Simulation summary

In2SeS (P2/m) / HSE06 / cell volume per atom 26.9 A^3/atom